First-principles data

## ZrTiAg (I4mm, #107)
rev-vdW-DF2 results
remark: without LO-TO splitting
highest Γ-point phonon frequency: 245 1/cm

## MnIr3 (Pm-3m, #221)
HSE06 hybrid DFT results
remark: doubtful; without LO-TO splitting
highest Γ-point phonon frequency: 230 1/cm